Computed values

Q: What does r²SCAN+U give for Na₂UPuBr₈ (space group P2/m, monoclinic)?
A: The size of the spin moment per uranium atom with spin-orbit interaction included is 2.65 μ_B, the size of the spin moment per plutonium atom with spin-orbit interaction included is 4.65 μ_B and the total ms (with SOC) is 7.75 μB per formula unit.

Q: What does r²SCAN+U give for PbCo(SeO4)2 (space group C2/m)?
A: The size of the spin moment per cobalt atom with spin-orbit interaction included is 2.60 μ_B.

Task: estimate the r²SCAN+U result for Na₂InPuI₆ (space group R3, rhombohedral).
Answer: size of the spin moment per plutonium atom with spin-orbit interaction included 4.77 μ_B and total ms (with SOC) 4.86 μB per formula unit

Task: estimate the DFT (r2SCAN) result for UCoAs₂ (space group P4/nmm, tetragonal).
Answer: size of the spin moment per uranium atom with spin-orbit interaction included 1.82 μ_B, size of the spin moment per cobalt atom with spin-orbit interaction included 1.49 μ_B and total ms (with SOC) 0.45 μB per formula unit

Task: estimate the r²SCAN+rVV10 result for RbMnAlTe₃ (space group Cmcm, orthorhombic).
Answer: size of the spin moment per manganese atom with spin-orbit interaction included 4.50 μ_B

Q: What does r²SCAN+U+rVV10 give for Cs₃Rb₃VI₈ (space group R3̄m, rhombohedral)?
A: The size of the spin moment per vanadium atom with spin-orbit interaction included is 2.75 μ_B and the total ms (with SOC) is 3.00 μB per formula unit.

Task: estimate the DFT (r2SCAN) result for VPt₆Ag (space group P4/mmm, tetragonal).
Answer: size of the spin moment per vanadium atom with spin-orbit interaction included 1.22 μ_B

Task: estimate the r²SCAN+rVV10 result for MnI2Br5 (space group I4).
Answer: size of the spin moment per manganese atom with spin-orbit interaction included 4.23 μ_B

Task: estimate the r²SCAN+U result for K₂PuO₂Cl₄ (space group C2/m, monoclinic).
Answer: size of the spin moment per plutonium atom with spin-orbit interaction included 1.50 μ_B and total ms (with SOC) 1.87 μB per formula unit

Task: estimate the DFT (r2SCAN) result for NiPdAu (space group Cmcm).
Answer: size of the spin moment per nickel atom with spin-orbit interaction included 0.89 μ_B, size of the spin moment per palladium atom with spin-orbit interaction included 0.16 μ_B and total ms (with SOC) 0.98 μB per formula unit

Q: What does DFT (r2SCAN) give for Co₂Rh₉Ir (space group P4/mmm, tetragonal)?
A: The size of the spin moment per cobalt atom with spin-orbit interaction included is 2.23 μ_B.

Q: What does DFT (r2SCAN) give for La5Sc4Sn4 (space group I4/m)?
A: The size of the spin moment per lanthanum atom with spin-orbit interaction included is 0.33 μ_B, the size of the spin moment per scandium atom with spin-orbit interaction included is 0.33 μ_B and the total ms (with SOC) is 6.12 μB per formula unit.

Q: What does r²SCAN+U give for CrIrO₄ (space group I4₁md, tetragonal)?
A: The size of the spin moment per chromium atom with spin-orbit interaction included is 2.19 μ_B.

Task: estimate the r²SCAN+rVV10 result for CsCaNpCl₆ (space group P3̄1c, trigonal).
Answer: size of the spin moment per neptunium atom with spin-orbit interaction included 3.55 μ_B and total ms (with SOC) 3.87 μB per formula unit

Q: What does r²SCAN+U give for PbMnOsO₆ (space group P3̄1c, trigonal)?
A: The size of the spin moment per manganese atom with spin-orbit interaction included is 2.59 μ_B and the size of the spin moment per osmium atom with spin-orbit interaction included is 0.77 μ_B.

Task: estimate the DFT (r2SCAN) result for Li₂La₃CmSb₂O₁₂ (space group P1, triclinic).
Answer: magnitude of the Cm spin magnetic moment with spin-orbit coupling 6.24 μ_B and total ms (with SOC) 6.84 μB per formula unit